Calculated properties

AuCd-type PtMo, +1% uniaxial strain along [001]; HSE06; lowest optical phonon at the zone centre (negative if imaginary): 97.18 cm⁻¹
cubic IrPTe (space group P2_13); PBEsol; lowest optical phonon at the zone centre (negative if imaginary): 107.4 cm⁻¹; mean electronic relative permittivity: 18.17; mean lattice thermal conductivity at 300 K: 37.36 W/(m K); mean lattice thermal conductivity at 300 K with a single isotope of each element: 40.46 W/(m K); long-wavelength refractive index (mean over directions): 4.263; birefringence (extraordinary less ordinary index): 0.000
Hg3ZnS2Se2 (space group Cmm2); LDA; lowest optical phonon at the zone centre (negative if imaginary): 19.86 cm⁻¹
hexagonal Al3NiIr2Ti3 (space group P-62m), +4.5% biaxial strain in the (0001) plane, other dimensions held; PBEsol; lowest optical phonon at the zone centre (negative if imaginary): 81.89 cm⁻¹
tetragonal NOClF4 (space group I4cm), at 3 GPa; HSE06+D3; lowest optical phonon at the zone centre (negative if imaginary): 63.02 cm⁻¹
HgPbS2 (space group Cm); HSE06; lowest optical phonon at the zone centre (negative if imaginary): 25.55 cm⁻¹
rhombohedral GaAgNiSr (space group R3m); MACE-MPA-0 (machine-learned potential); lowest optical phonon at the zone centre (negative if imaginary): 71.49 cm⁻¹
rhombohedral ordered Cd0.8Hg0.2Se (space group R3m), at 2 GPa; MACE-MPA-0+D3(BJ) (machine-learned potential); lowest optical phonon at the zone centre (negative if imaginary): 12.70 cm⁻¹
monoclinic Mg2Sr3BaAs4 (space group Cm), +1.5% uniaxial strain along [001], other dimensions held; r²SCAN; lowest optical phonon at the zone centre (negative if imaginary): 67.28 cm⁻¹; mean electronic relative permittivity: 7.610; long-wavelength refractive index (mean over directions): 2.759
BaLa2Ru (space group R3m); HSE06; lowest optical phonon at the zone centre (negative if imaginary): 13.34 cm⁻¹
tetragonal ZnYBC (space group P4/nmm); PBEsol; lowest optical phonon at the zone centre (negative if imaginary): 111.5 cm⁻¹; resistivity from phonons at 300 K (in the basal plane): 23.44 μΩ cm; resistivity from phonons at 300 K (along c): 21.36 μΩ cm; electron-phonon coupling constant λ: 0.536; electrons' mean free path at 300 K: 6.560 nm
tetragonal ZnTi4 (space group I4/mmm); HSE06 (remark: doubtful: it relaxed to a cell whose proportions differ from the given one's by over 8%); lowest optical phonon at the zone centre (negative if imaginary): 153.1 cm⁻¹
orthorhombic CoYLa (space group Immm); r²SCAN; lowest optical phonon at the zone centre (negative if imaginary): 54.85 cm⁻¹
Cd3Mg2STe4 (space group R3m); HSE06; lowest optical phonon at the zone centre (negative if imaginary): 23.84 cm⁻¹
tetragonal ZnFe2Ti3 (space group P4/mmm), at 2.5 GPa; SevenNet-l3i5 (machine-learned potential); lowest optical phonon at the zone centre (negative if imaginary): 95.97 cm⁻¹
monoclinic ordered In0.4Sc0.6N (space group C2/m); PET-MAD-S 1.6 (machine-learned potential); lowest optical phonon at the zone centre (negative if imaginary): 133.4 cm⁻¹
trigonal MoW3S5Se3 (space group P3m1), -0.8% uniaxial strain along [11-20]; GFN1-xTB (tight binding) (remark: doubtful: it relaxed to a cell whose proportions differ from the given one's by over 8%); lowest optical phonon at the zone centre (negative if imaginary): 14.63 cm⁻¹
monoclinic ZnAg2SiSSe3 (space group Cm), -2.4% biaxial strain in the (100) plane, other dimensions held; HSE06; lowest optical phonon at the zone centre (negative if imaginary): 40.74 cm⁻¹
tetragonal Al2CS (space group P-4m2); MACE-MPA-0 (machine-learned potential); lowest optical phonon at the zone centre (negative if imaginary): 193.7 cm⁻¹
tetragonal Ga6AuLa (space group P4/mmm), -2% biaxial strain in the (100) plane; PET-OMat-S (machine-learned potential); lowest optical phonon at the zone centre (negative if imaginary): 39.29 cm⁻¹
tetragonal Zn4CuAg (space group P4/mmm); r²SCAN; lowest optical phonon at the zone centre (negative if imaginary): 91.96 cm⁻¹
rhombohedral SnHfCd2O6 (space group R3); PBEsol; lowest optical phonon at the zone centre (negative if imaginary): 79.03 cm⁻¹; mean electronic relative permittivity: 4.997; long-wavelength refractive index (mean over directions): 2.236; birefringence (extraordinary less ordinary index): -0.062
tetragonal ScSr2O3Cl (space group P4/nmm), -1.5% uniaxial strain along [110]; r²SCAN; lowest optical phonon at the zone centre (negative if imaginary): 54.04 cm⁻¹; mean electronic relative permittivity: 3.575; long-wavelength refractive index (mean over directions): 1.891
CuCNS (space group P63mc), -1% biaxial strain in the (10-10) plane; r²SCAN; lowest optical phonon at the zone centre (negative if imaginary): 19.32 cm⁻¹; mean electronic relative permittivity: 4.607; long-wavelength refractive index (mean over directions): 2.147